First-principles data

With r2SCAN+rVV10, we obtain for butanethiol adsorbed on SiO2(101) (α-cristobalite, 4.9 single SiOH/nm²) (1.63 nm² periodic slab model) a closest S···H contact, S of the molecule to H of the surface of 2.18 Å, a closest H···O contact, H of the molecule to O of the surface of 2.29 Å and a Q_Bader(adsorbate) of 0.07 e.